Computed values

We ran RPBE on diffusion of the interstitial N along the Σ11 (113)[1-10] symmetric tilt grain boundary in fluorite NiSi2 (remark: not checked against measurements; some host atoms leave their sites in the lowest form) and found that its point-defect segregation energy from bulk NiSi<sub>2</sub> (negative if exothermic) is -1.65 eV.